{"compound": "ordered AlSe0.5S0.5", "space_group": "Pmn21, #31", "system": "uniaxially strained by -1.6% along [100]", "method": "DFT (PBE)", "calculated electronic band gap [eV]": 1.75}
{"compound": "ordered GaTe0.5Se0.5", "system": "atomically thin sheet", "method": "HSE06@PBE", "calculated lowest direct bandgap [eV]": 1.973}
{"compound": "AgCu4NiSn2", "space_group": "R3m", "system": "at 2 GPa", "method": "PET-OMat-S (machine-learned potential)", "V/N [Å3/atom]": 14.8}
{"compound": "EuScNi4B4", "space_group": "P4mm, #99", "method": "PBE+U", "V/N [Å3/atom]": 12.0}